DFT results

Calculations on an O atom (bonded to 1 In and 2 Ga at 1.86 to 2.03 Å) in low-density amorphous InGaZnO4 (5.24 g/cm³) (defect-free, melt-quenched sample 4) with HSE06 on r²SCAN geometries (remark: such values missed their lab check; a learned potential made the glass) yield a quadrupole coupling C_Q of ¹⁷O of 5.34 MHz. Calculations on an O atom (bonded to 3 In; 3.79 Å from the defect) at interstitial H (charge -1; as a hydroxyl; nearest metals Zn at 2.3 Å, Zn at 2.5 Å, In at 2.7 Å, In at 2.9 Å and In at 2.9 Å) in amorphous In-Zn-O with In:Zn = 2:1 with HSE06 on r²SCAN geometries (remark: such values missed their lab check; a learned potential made the glass; it may ionize in a larger cell; metals trap two of the electrons, and in HSE06 such forms are almost never as stable as charge +1; includes a lasting rearrangement of the glass) yield a quadrupole coupling C_Q of ¹⁷O of 4.24 MHz. Calculations on an O atom (bonded to 2 Ga and 1 Zn; to 2 Ga and 2 Zn without the defect; 2.45 Å from the defect) at an O vacancy holding one H (charge +1; as H on metal; the missing O was bonded to 1 Ga and 3 Zn; nearest metals Ga at 1.8 Å, Zn at 1.9 Å, Zn at 2.4 Å, Zn at 3.0 Å and Zn at 3.2 Å) in amorphous Ga-Zn-O with Ga:Zn = 1:2 with LAK on r²SCAN geometries (remark: such values missed their lab check; a learned potential made the glass) yield a quadrupole coupling C_Q of ¹⁷O of 5.11 MHz. Calculations on an O atom (bonded to 1 In and 2 Ga; 3.18 Å from the defect) at an O vacancy holding one H (charge +1; as H on metal; the missing O was bonded to 4 In; nearest metals In at 2.1 Å, In at 2.2 Å, In at 2.3 Å, Ga at 3.3 Å and In at 3.6 Å) in amorphous In-Ga-O with In:Ga = 1:2 with HSE06 on r²SCAN geometries (remark: such values missed their lab check; a learned potential made the glass) yield a quadrupole coupling C_Q of ¹⁷O of 5.19 MHz. With DFT (r2SCAN), we obtain for an O atom (bonded to 3 In at 2.05 to 2.09 Å) in amorphous In2O3 (defect-free, quenched sample 4) (remark: such values missed their lab check; a learned potential made the glass) a quadrupole coupling C_Q of ¹⁷O of 4.45 MHz and a field-gradient asymmetry η of 0.52. Calculations on an O atom (bonded to 1 In and 2 Ga at 1.86 to 2.13 Å) in amorphous In-Ga-O with In:Ga = 1:1 (defect-free, melt-quenched sample 1) with r²SCAN with semicore states (remark: such values missed their lab check; a learned potential made the glass) yield a quadrupole coupling C_Q of ¹⁷O of 4.74 MHz. With DFT (r2SCAN), we obtain for an O atom (bonded to 1 In, 1 Ga and 1 Zn; 3.36 Å from the defect) at an O vacancy holding one H (charge -1; as H on metal; the missing O was bonded to 2 In and 2 Zn; nearest metals Zn at 1.5 Å, Zn at 2.1 Å, In at 2.5 Å, In at 2.5 Å and In at 2.9 Å) in amorphous phase of In-Ga-Zn-O with 2:1:1 cation stoichiometry (remark: such values missed their lab check; a learned potential made the glass; it may ionize in a larger cell; metals trap two of the electrons, and in HSE06 such forms are almost never as stable as charge +1; includes a lasting rearrangement of the glass) a quadrupole coupling C_Q of ¹⁷O of 3.53 MHz and a field-gradient asymmetry η of 0.63. Calculations on an O atom (bonded to 2 In, 1 Ga and 1 Zn at 1.92 to 2.30 Å) in amorphous In-Ga-Zn oxide (In:Ga:Zn = 4:2:3) (defect-free, quenched sample 2) with r²SCAN with semicore states (remark: such values missed their lab check; a learned potential made the glass) yield a quadrupole coupling C_Q of ¹⁷O of -2.66 MHz.